[r2SCAN+rVV10 with HSE06 band edges] HgCdTe2(001) [zincblende (100)]/AgScO2(01-12) interface: valence band offset Ev(HgCdTe2) − Ev(AgScO2) = 1.33 eV, conduction band offset Ec(HgCdTe2) − Ec(AgScO2) = -1.76 eV
[r2SCAN+rVV10] Sr3BiN(100) deposited on SrO(100): interfacial work of separation = 0.775 J/m^2, minimum interfacial distance = 2.51 Å, dipole potential step across the interface = 0.556 eV
[r2SCAN with HSE06 band edges] film of Tm on ZnSe(001) (remark: this method failed a lab check: a barrier's change between two contacts on one III–V crystal; this method failed a lab check: a barrier's change between two nitrides or other such compounds on Si or Ge; 4f levels left out): n-type Schottky barrier height = 0.293 eV, p-type Schottky barrier height = 2.00 eV
[r2SCAN] Co3FeMn4 (112) in Immm: surface energy σ = 2.51 J/m^2
[r2SCAN+rVV10 with HSE06 band edges] monoclinic HfO2(10-1)/BaAu2O4(100) interface: valence band offset Ev(HfO2) − Ev(BaAu2O4) = -0.696 eV, conduction band offset Ec(HfO2) − Ec(BaAu2O4) = 1.96 eV
[r2SCAN+rVV10 with HSE06 band edges] GaAs(110)/rhombohedral BaTiO3(11-20) interface: valence band offset Ev(GaAs) − Ev(BaTiO3) = 3.55 eV, conduction band offset Ec(GaAs) − Ec(BaTiO3) = 1.19 eV
[r2SCAN+rVV10 with HSE06 band edges] InSb(111)A/RhF3(0001) interface: valence band offset Ev(InSb) − Ev(RhF3) = 1.62 eV, conduction band offset Ec(InSb) − Ec(RhF3) = -1.50 eV
[r2SCAN+rVV10] Ta2Te3 homobilayer (remark: this method failed a lab check: work of separation): work of adhesion = 0.349 J/m^2